DFT results

According to r²SCAN, an F-containing O vacancy near the interface of Al2O3 on an As-terminated In0.5Ga0.5As(001) surface (a-Al2O3, 5.2 Å from interface 1 = upper As-terminated In0.5Ga0.5As(001) surface in contact with Al2O3) (remark: one site in one model; not checked against measurements) has a fluorine binding energy (positive when bound, relative to the free atom) for a charge-conserving reaction at q = +1 of 7.04 eV.

At the HSE level, an N vacancy with added F near the interface of Si3N4 on the polar faces of Al0.25Ga0.75N (3.9 Å into the Al0.25Ga0.75N from interface 1, the metal face, (0001), of Al0.25Ga0.75N against Si3N4) (remark: one site in one model; not checked against measurements) shows a fluorine binding energy (positive when bound, relative to the free atom) for a charge-conserving reaction at q = +2 of 6.20 eV, a fluorine binding energy (positive when bound, relative to the free atom) for a charge-conserving reaction at q = +1 of 3.93 eV, a fluorine binding energy (positive when bound, relative to the free atom) for a charge-conserving reaction at q = 0 of 4.48 eV, a fluorine binding energy referenced to the free atom (Fermi energy at the Al0.25Ga0.75N valence-band maximum, positive if favourable) of 5.51 eV, a fluorine binding energy referenced to the isolated atom (Fermi energy at the center of the Al0.25Ga0.75N bandgap, positive if favorable) of 4.93 eV and an energy cost of removing the bound F as a free atom with EF at the conduction band edge of Al0.25Ga0.75N of 4.04 eV.

At the HSE06+D3(BJ) level, the (V_N + F) complex near the h-BN/monolayer-WSe2 interface (1.9 Å into the h-BN from interface 1) (remark: one site in one model; includes a wider rearrangement of the stack; its depth differs with its charge; not checked against measurements) shows a fluorine binding energy (positive when bound, relative to the free atom) for a charge-conserving reaction at q = 0 of 6.03 eV, a F binding energy vs. the free atom, positive when bound, EF at the 1L-WSe2 mid-gap of 5.23 eV and an E_bind (free F atom reference, >0 = bound), EF = E_CBM of single-layer WSe2 of 6.03 eV.

According to HISS, an S vacancy with added F near the interface of amorphous HfO2 on monolayer MoS2 (1.5 Å into the monolayer MoS2 from interface 1) (remark: one site in one model; not checked against measurements) has a fluorine binding energy (positive when bound, relative to the free atom) for a charge-conserving reaction at q = +1 of 5.40 eV, a fluorine binding energy (positive when bound, relative to the free atom) for a charge-conserving reaction at q = 0 of 4.45 eV, a fluorine binding energy (positive when bound, relative to the free atom) for a charge-conserving reaction at q = -2 of 3.17 eV, an Eb (>0 bound, free F atom reference) with EF at the VBM of ML MoS2 of 5.40 eV, a F binding energy vs. the free atom, positive when bound, EF at the 1L-MoS2 mid-gap of 4.55 eV and an E_bind (free F atom reference, >0 = bound), EF = E_CBM of single-layer MoS2 of 3.28 eV.

According to HISS, an In dangling bond (backed by two As and one O) with added F near the interface of Al2O3 on In-terminated InAs(001) (0.5 Å into the InAs from interface 2, the lower cation-terminated (001) face of InAs against Al2O3) (remark: one site in one model; the site was built around H, so may be tight; a lower structure may be missing; the passivant also bonds to other atoms; includes a wider rearrangement of the stack; not checked against measurements) has a fluorine binding energy (positive when bound, relative to the free atom) for a charge-conserving reaction at q = 0 of 5.15 eV.

According to r²SCAN, an undercoordinated C site (three Si neighbors, one dangling bond) to which F has been added near the boundary between SiO2 and the polar planes of 4H-SiC (model 2) (at a depth of 1.0 Å in 4H-SiC, measured from interface 2 between its C face (000-1) and SiO2) (remark: one site in one model; the site was built around H, so may be tight; a lower structure may be missing; not checked against measurements) has a fluorine binding energy (positive when bound, relative to the free atom) for a charge-conserving reaction at q = 0 of 3.55 eV, an Eb(F) (free-atom reference, EF = EV of 4H-SiC, positive if bound) of 3.55 eV, an E_bind(F) (isolated-atom reference, exothermic positive, EF at midgap of 4H-SiC) of 3.47 eV and an Eb vs. free F atom (EF = Ec of 4H-SiC, > 0 if bound) of 2.16 eV.

According to HISS, a regular Ge-Ge bond with added F near the interface of GeO2 on Ge(001) (1.1 Å into the Ge from interface 1) (remark: one site in one model; not checked against measurements) has a fluorine binding energy (positive when bound, relative to the free atom) for a charge-conserving reaction at q = 0 of 2.89 eV, a binding energy referenced to a single F atom in vacuum (p-type limit with EF at the Ge VBM, positive for exothermic binding) of 3.62 eV, a binding energy relative to an isolated F atom with the Fermi level at Ge midgap (positive = bound) of 3.15 eV and a F detachment energy to a free atom (electron chemical potential at the Ge conduction band bottom, positive if bound) of 3.50 eV.

At the r²SCAN level, an O vacancy near the HfO2-on-Si(001) interface after F addition to the defect (depth 2.7 Å into a-HfO2 above interface 1, the upper Si(001) face) (remark: one site in one model; a nearby site is lower; a lower state of another sort isn't counted; not checked against measurements) shows a fluorine binding energy (positive when bound, relative to the free atom) for a charge-conserving reaction at q = +1 of 7.06 eV.

According to HISS, the V_PF complex close to the In0.5Ga0.5As(pseudomorphic)/InP(001) interface (2.3 Å from interface 1 on the InP side) (remark: one site in one model; includes a wider rearrangement of the stack; not checked against measurements) has a fluorine binding energy (positive when bound, relative to the free atom) for a charge-conserving reaction at q = 0 of 5.21 eV and an energy cost of removing the bound F as a free atom with EF at the conduction band edge of In0.5Ga0.5As of 5.14 eV.

At the HISS level, a near-interface V_O–F complex for Hf0.5Zr0.5O2/SiO2 on Si(001) (0.1 Å into amorphous Hf0.5Zr0.5O2 from interface 2, the first SiO2/Hf0.5Zr0.5O2 interface) (remark: one site in one model; the defect moves or rebonds away from this site; includes a wider rearrangement of the stack; a lower state of another sort isn't counted; a lower structure may be missing; not checked against measurements) shows a binding energy referenced to a single F atom in vacuum (p-type limit with EF at the Si VBM, positive for exothermic binding) of 4.84 eV and a binding energy relative to an isolated F atom with the Fermi level at Si midgap (positive = bound) of 5.54 eV.

According to HISS, F-decorated O vacancy near the interface of amorphous SiO2 on amorphous InGaZnO4 (z = 0.1 Å into amorphous SiO2, with z = 0 at interface 2) (remark: one site in one model; a nearby site is lower; a lower state of another sort isn't counted; not checked against measurements) has a dissociation energy for release of a free F atom, EF = E_VBM of a-InGaZnO4 of 3.86 eV and a binding energy of F relative to a free F atom (positive if bound), Fermi level at midgap of amorphous InGaZnO4 of 5.63 eV.

At the HSE level, an O vacancy plus F close to the interface between monoclinic-phase HfO2(001) and amorphous SiO2 (z = 6.2 Å into amorphous SiO2, with z = 0 at interface 1) (remark: one site in one model; includes a wider rearrangement of the stack; not checked against measurements) shows a binding energy (positive if bound) relative to a free F atom (Fermi level at the VBM of monoclinic HfO2) of 0.47 eV and a binding energy (positive if bound) relative to a free F atom (Fermi level at mid-gap of monoclinic HfO2) of 3.31 eV.